crystal & system & theory & shortest bond length Hf-C [Å] & longest bond length Hf-C [Å] & height above the adsorbate-free surface's top heavy atom [Å] \\
\hline
hydroxylated monoclinic HfO2(-111), with 2.3 terminal OH and 2.3 bridging OH per nm² & Hf atom (bonded to 12 C) of intact adsorbed HfCp2Me2, coverage 0.76 per nm² & r2SCAN+rVV10 & 2.26 & 2.54 & 2.8 \\